{"formula": "CH3CCH* on the N-terminated ε-TaN(10-11) surface", "xc": "rev-vdW-DF2", "shortest bond from adsorbate C to surface Ta [Å]": 2.14, "shortest bond from adsorbate H to surface Ta [Å]": 2.20, "longest C-H bond length within the adsorbate [Å]": 1.14, "longest C-C bond length within the adsorbate [Å]": 1.52}